Computed values

Stillinger-Weber (force field) predicts that Cd3ZnS2Te2 in R3m has a c44 of 26.71 GPa, a Voigt-Reuss-Hill Poisson ratio ν_VRH of 0.280, a longitudinal sound velocity v_l (polycrystalline) of 4.098 km s⁻¹, an aggregate shear-wave velocity V_S of 2.264 km s⁻¹ and a Debye temperature from elastic constants of 248.0 K.